Q: What does GGA-PBEsol give for La3NTe (Cmcm)?
A: The bulk modulus B_0 is 68 GPa.

Q: What does r2SCAN+rVV10 give for BaMg2AlSb3 (No. 12)?
A: The net magnetic moment μ is 0.00 μ_B/atom.